* slab model of the tetragonal ZrO2 (001) surface (P42/nmc, free-standing, 2 cation layers), indexed to lattice parameters 3.6, 3.6 and 5.2 Å, clean slab with relaxed in-plane lattice vectors, areas of the bulk-truncated slab: r²SCAN+rVV10 (remark: not checked against measurements; the k-mesh can miss a band edge) electron affinity (from the bulk band edge, mean of both faces) 3.32 eV
* amorphous form of HfF4, reaction HfCl4* → Hf vacancy + HfCl4(g) at a top Hf atom (originally bonded to 6 F), lateral cell area of 1.39 nm²: rev-vdW-DF2//r²SCAN+rVV10 (remark: not checked against measurements; a state may be metastable; one site of one small amorphous model) desorption energy of the etch product 1.45 eV
* N,N'-dimethylacetamidinate (Me-amd) dissociation Al(Me-amd)(C2H5)2* → Al(C2H5)2* + Me-amd* on Al/Sc-terminated Al3Sc(111), Me-amd: N,N'-dimethylacetamidinate: r²SCAN+rVV10//rev-vdW-DF2 (remark: the same calculation in rev-vdW-DF2 missed its lab check) activation barrier from the adsorbed reactant 0.23 eV, energy of the transition state relative to the gas-phase reactant -1.26 eV
* amorphous InGaZnO4 quenched at 3 K/ps, Ga atom (bonded to 4 O; 3.30 Å from the defect) at interstitial H (charge -1; as H on metal; nearest metals Zn at 1.7 Å, Ga at 1.8 Å, Ga at 3.0 Å, Zn at 3.3 Å and Ga at 3.3 Å): r²SCAN (remark: such values missed their lab check; a learned potential made the glass; usually not the lowest form at this charge; includes a lasting rearrangement of the glass) quadrupole coupling C_Q of ⁷¹Ga 10.4 MHz, field-gradient asymmetry η 0.85
* the aqueous cleavage of the Si-Si bond of Si(SiH3)F2-SiH3 (a cluster model of silicon) by HF, 6 further explicit waters, etchant at 1 mol/L, associative path: PBE0-D3(BJ)/SMD//B3LYP-D4 (remark: this method missed its lab check) Gibbs energy of the reactant complex relative to the separated reactants (25 °C) 32.2 kJ/mol, Gibbs energy of the first transition state relative to the separated reactants (Si-F forms, 25 °C) 34.3 kJ/mol, Gibbs energy of the first intermediate relative to the separated reactants (adduct, 25 °C) 11.7 kJ/mol, Gibbs energy of the second transition state relative to the separated reactants (Si-Si breaks, 25 °C) 86.2 kJ/mol, Gibbs energy of the second intermediate relative to the separated reactants (with the bond broken and a new group on the center, 25 °C) 80.6 kJ/mol, Gibbs energy of the product complex relative to the separated reactants (25 °C) -86.9 kJ/mol
* beta-Si3N4, antimony substitutional on nitrogen (SbN), charge -2, on the N site with 3 Si at 1.73 to 1.74 Å, atom: Si with 2 N at 1.74 to 1.80 Å, 1 Sb at 2.37 Å and 1 Si at 2.43 Å, 1.6 Å from the defect: r²SCAN Bader charge of Si (ground state) 1.46 e, change in the Bader charge of Si (from the perfect crystal) -1.62 e
* monoclinic HfO2, vacancy–tungsten defect pair (VHf–WHf), most favourable atomic arrangement for each defect charge: HSE (remark: not checked against measurements) relaxation volume (charge -2, Fermi level at the valence band top) 0.3 Å³, relaxation volume (charge -2, Fermi level at the conduction band bottom) 0.2 Å³, slope of the formation energy with tensile biaxial strain in the (001) plane (charge -2, Fermi level at the valence band top) -96 meV/%, slope of the formation energy with tensile strain under uniaxial stress along [100] (charge -2, Fermi level at the valence band top) -102 meV/%
* orthorhombic Si2N2O (space group Cmc21), phosphorus substitutional on silicon (PSi), charge 0, spin 1/2, about C1 symmetry, nucleus: N with 1 P at 1.70 Å and 2 Si at 1.73 to 1.75 Å, 1.7 Å from the atom with the most spin: HSE (remark: this charge is never the stable one) isotropic ¹⁴N hyperfine coupling a 24.5 MHz, axial ¹⁴N hyperfine coupling b (A∥ = a + 2b) 1.96 MHz, quadrupole coupling eQVzz/h of ¹⁴N -3.02 MHz, field-gradient asymmetry η 0.68, net spin on the atom (in its Voronoi cell) 0.046 electrons, net s spin on the atom (in its PAW sphere) 0.008 electrons
* gas-phase dissociative ionization e⁻ + SiH2Me2 → SiHMe2⁺ + H + 2 e⁻: PBE0-D3(BJ)//ωB97X-D3(BJ) (remark: not checked against measurements) thermochemical threshold energy at 0 K 10.53 eV
* amorphous SiO2 with 4.1 OH per nm², Si atom (in a molecule with no bond to the surface; bonded to N and 3 C; one of 2 alike) of intact adsorbed SiMe3(NHSiMe3), coverage 0.69 per nm²: PBEsol ΔSCF on r²SCAN+rVV10 geometries (remark: not checked against measurements; one small patch, and a learned potential made the glass; the surface is metastable, as it has a lower form) core-level Si 2p3/2 binding-energy shift (relative to Si bonded to N and 3 C in gaseous SiMe3(NHSiMe3)) -0.19 eV
* gas-phase abstraction Ru(C2H5)Cp(CO)2 + CH3 → Ru(CH3CH)Cp(CO)2 + CH4: transition-state theory with Eckart tunneling on r²SCAN-D4//ωB97X-D3(BJ) (remark: not checked against measurements) log10 of the rate constant in cm³ molecule⁻¹ s⁻¹ (100 °C, high-pressure limit) -15.7, log10 of the rate constant in cm³ molecule⁻¹ s⁻¹ (200 °C, high-pressure limit) -15.2, log10 of the rate constant in cm³ molecule⁻¹ s⁻¹ (300 °C, high-pressure limit) -14.9, log10 of the rate constant in cm³ molecule⁻¹ s⁻¹ (400 °C, high-pressure limit) -14.6
* the reaction Ti(CH3NCH2)(N(CH3)2)2(Cp)* → Ti(N(CH3)2)2(Cp)* + CH3NCH2* on N/Ti-terminated TiN(100): harmonic transition-state theory on r²SCAN+rVV10//rev-vdW-DF2 (remark: the same calculation in rev-vdW-DF2 missed its lab check on barriers) log10 of the forward rate constant in s⁻¹ (200 °C) -4.2, log10 of the forward rate constant in s⁻¹ (300 °C) -1.0, log10 of the forward rate constant in s⁻¹ (400 °C) 1.2, log10 of the backward rate constant in s⁻¹ (300 °C, per site at unit coverages) -2.0
* unsupported (110) nanosheet comprising 7 cationic layers of orthorhombic Pca21-Hf0.5Zr0.5O2, Ps along c, interleaved Hf and Zr atomic layers, nothing adsorbed: r²SCAN+rVV10 (remark: not checked against measurements; the k-mesh can miss a band edge) electron affinity (from the bulk band edge, face with the higher vacuum level) 1.71 eV, electron affinity (from the bulk band edge, face with the lower vacuum level) 1.57 eV
* interstitial H in amorphous In-Ga-Zn oxide (In:Ga:Zn = 2:3:1), charge -1, with H bonded to Zn at 1.67 Å, Ga at 2.04 Å, In at 2.17 Å, In at 2.32 Å, and 2.40 Å from the nearest O: r²SCAN (remark: a learned potential made the glass; this method's wavenumbers just missed their lab check) highest harmonic wavenumber of H 1457 cm-1, Bader charge of H -0.50 e
* (2×1)-reconstructed Ge(100) surface with each dimer atom capped by a single H, band of the Ge-N stretch of N bonded to two C and Ge (mixed with the skeletal bend at N bonded to two C and Ge; one mode per cell) at the reacting site after the step Ge-H* + SiMe3(NMe2) → Ge-NMe2* + SiHMe3, lateral cell size 1.3 nm²: rev-vdW-DF2 (remark: the product may have lower forms) mean length of the stretching bonds 1.873 Å
* the reaction HCOOH* + F* → HCOO* + HF* on Mo(111): rev-vdW-DF2 (remark: this method missed its lab check) activation barrier from the separately adsorbed reactants 0.48 eV
* the gas-phase dissociation Zr(NHMe)(OMe)3 → Zr(OMe)3 + NHMe: PBE0-D3(BJ)//ωB97X-D3(BJ) (remark: not checked against measurements) bond dissociation energy at 0 K 3.73 eV
* MgO (space group Fm-3m), B on Mg's site next to B on Mg's site, in its lowest form at each charge: DD-r²SCAN (remark: not checked against measurements) relaxation volume (charge +2, Fermi level at the valence band top) 5.6 Å³, relaxation volume (charge +2, Fermi level at the conduction band bottom) 26.3 Å³, slope of the formation energy with tensile biaxial strain in the (001) plane (charge +2, Fermi level at the valence band top, minimum over orientations) -101 meV/%, slope of the formation energy with tensile biaxial strain in the (001) plane (charge +2, Fermi level at the valence band top, maximum over orientations) -72 meV/%, slope of the formation energy with tensile strain under uniaxial stress along [110] (charge +2, Fermi level at the valence band top, minimum over orientations) -96 meV/%, slope of the formation energy with tensile strain under uniaxial stress along [110] (charge +2, Fermi level at the valence band top, maximum over orientations) 27 meV/%
* rutile-structured TiO2 with Ti-site Sn substitution (1 in 8 f.u.), (101) film coherently strained to IrO2, space group P-1, ideal rutile axes, single domain, T = 0 K, constant strain: LDA (remark: the same calculation in r2SCAN+rVV10 missed its lab check; for one orientation of the dopants; undoped rutile TiO2 comes out much too soft) permittivity between fields of ±1 MV/cm (normal to the film) 175, polarization induced by 1 MV/cm (normal to the film) 15.39 μC/cm², energy density stored at 1 MV/cm (normal to the film) 6.65 J/cm³
* [RuF(OH)4(H2O)]²⁻(aq), spin-1/2 octahedral complex: ωB97M-V/SMD//B3LYP-D4 with no outer waters HOMO energy -7.373 eV, LUMO energy (may be a diffuse state) 0.910 eV, continuum solvation energy -999.4 kJ/mol, dipole moment (about the center of mass) 4.54 D
* atomic S adsorbed on hydroxylated α-Al2O3(0001), with 15.3 bridging OH per nm², surface coverage 0.73 /nm²: r²SCAN+rVV10 shortest bond from adsorbate S to surface O 1.79 Å, shortest hydrogen bond (O-H···S, from the surface's H to the acceptor) 2.32 Å
* gas-phase reaction SeH(OiPr) → SeH + OiPr: a collision-limit estimate on ωB97M(2)//PBE0-D3(BJ) (remark: not checked against measurements) log10 of an upper bound on the high-pressure rate constant in s⁻¹ (200 °C) -7.3, log10 of an upper bound on the high-pressure rate constant in s⁻¹ (300 °C) -2.9, log10 of an upper bound on the high-pressure rate constant in s⁻¹ (400 °C) 0.1
* zincblende ZnS (space group F-43m), migration of the phosphorus interstitial, path: the lowest for long-range travel, charge -1: HSE (remark: a rival form or path lies close; not checked against measurements) lowest principal value of the saddle's elastic dipole less the ground state's orientation average (positive if it expands the crystal) -4.9 eV, middle principal value of the saddle's elastic dipole less the ground state's orientation average (positive if it expands the crystal) 1.6 eV, highest principal value of the saddle's elastic dipole less the ground state's orientation average (positive if it expands the crystal) 4.2 eV
* NiAl(110) (clean surface), surface Al atom (bonded to 6 Ni and 4 Al, and to Cl of the adsorbate; level with the adsorbate-free surface's top heavy atom) beside reacted Si2Cl6 (split into Cl5Si2 (on Ni) and Cl (on Al and Ni)), at a coverage of 1.08/nm²: RPBE ΔSCF on r²SCAN+rVV10 geometries (remark: its lab check passed, but had no case like this; its calibration, in a metal, may not carry over; other products may be lower) core-level Al 2p3/2 binding energy (from the Fermi level, calibrated to one measured line) 72.98 eV